DFT results

compound  symmetry  system  functional  volume [Å³ per atom]
orthorhombic Mo2W3  Fmmm  +1.5% uniaxial strain along [001]  EAM (force field)  16